[TM] Mo2WTaSe8 (Cm, no. 8), Nb substitutional on Mo (Nb_{Mo}) (site 1 of 2), 1 of 4 replaced (remark: doubtful: the cells may differ in a second way, such as a distortion that only some of them made, so their differences needn't come from the stated change): DOS near EF (about ±0.4 eV) = 0.445 states/eV per atom
[r2SCAN+rVV10] NiPdY4 (C2/c, no. 15): DOS near EF (about ±0.4 eV) = 1.094 states/eV per atom
[r2SCAN+D3(BJ)] 1T-NbS2 (P-3m1), N substituting for S, 1 in 18: DOS near EF (about ±0.4 eV) = 0.422 states/eV per atom
[DFT-HSE06] Cu2SnTe3 (Cm) (remark: doubtful: the average over energy may be far from the value at the Fermi level itself, and can even change the other way): DOS near EF (about ±0.4 eV) = 0.045 states/eV per atom
[DFT-HSE06] NbSi4C5 (R3m): DOS near EF (about ±0.4 eV) = 0.175 states/eV per atom
[DFT-HSE06] Ni12FeMn3 (Cmmm, no. 65), neutral Ni-site vacancy (V_{Ni}) (site 4 of 5), calculated in a cell of 32 atoms: DOS near EF (about ±0.4 eV) = 0.221 states/eV per atom, spin polarization near the Fermi level = -11.26 %, total magnetic moment per cell = 46.97 μ_B, largest atomic spin magnetic moment = 3.973 μ_B
[DFT-HSE06] Y7Ga3N2 (P2/m), In substituting for Ga (12-fold site), 1 in 6: DOS near EF (about ±0.4 eV) = 0.311 states/eV per atom
[BEEF-vdW] HfAs (Cmcm, no. 63): DOS near EF (about ±0.4 eV) = 0.453 states/eV per atom
[rVV10] Nb4GeSe8 (P-1): DOS near EF (about ±0.4 eV) = 0.545 states/eV per atom
[DFT-r2SCAN] Cu3AlS4 (I-42m): DOS near EF (about ±0.4 eV) = 0.615 states/eV per atom
[HSE12] BiCoLa2Ca (P4/mmm, no. 123), neutral Bi interstitial (Bi_{i}), calculated in a cell of 30 atoms: DOS near EF (about ±0.4 eV) = 0.455 states/eV per atom
[vdW-DF-C09] GeSi13C2 (Cm, no. 8): DOS near EF (about ±0.4 eV) = 0.111 states/eV per atom
[DFT-PBEsol] cubic CrN, Ru substitutional on Cr (Ru_{Cr}), 1 of 16 replaced (remark: not the ground state): DOS near EF (about ±0.4 eV) = 0.991 states/eV per atom, spin polarization near the Fermi level = 48.47 %, total magnetic moment per cell = 29.43 μ_B, largest atomic spin magnetic moment = 1.799 μ_B
[DFT-PBEsol] perovskite TiYO3 (Pnma, no. 62), Cl substitutional on O (Cl_{O}) (5-fold site), 1 of 24 replaced (remark: doubtful: the moment doesn't fit the electron count, so bands are partly filled on this k-mesh): DOS near EF (about ±0.4 eV) = 0.433 states/eV per atom, spin polarization near the Fermi level = 49.98 %, total magnetic moment per cell = 8.541 μ_B, largest atomic spin magnetic moment = 0.719 μ_B
[DFT-PBEsol] SnZnCrSe4 (Imma), Ge substituting for Sn, 1 in 4: DOS near EF (about ±0.4 eV) = 0.277 states/eV per atom, spin polarization near the Fermi level = 10.24 %, total magnetic moment per cell = 9.819 μ_B, largest atomic spin magnetic moment = 2.609 μ_B
[HSEsol] MoSc5N6 (C2/m, no. 12), P substitutional on N (P_{N}) (site 2 of 2), 1 of 18 replaced (remark: doubtful: the cells may differ in a second way, such as a distortion that only some of them made, so their differences needn't come from the stated change): DOS near EF (about ±0.4 eV) = 0.233 states/eV per atom